Ge1 Pd1 Pt1 Si1 (space group Pm), superlattice, 2/2 stacking | PW91 | mean density of states in a window of roughly ±0.4 eV centred on EF: 0.266 states/eV per atom
Y3SiGeF (space group Pmm2), 1 + 1 superlattice | PBE | formation energy per atom: -1.27 eV per atom